First-principles data

Within HSE06@PBE, the (11-20) surface of Al2PAs (R3m) (3.9 Å film) is found to have an ionization potential of 6.28 eV.
Within DFT-r2SCAN, a (010)-oriented AuCu3Sn4 surface (#12) (6.3 Å thick film) (remark: doubtful: it includes the strain energy of another functional's geometry) is found to have a γ_surf of 0.90 J m-2.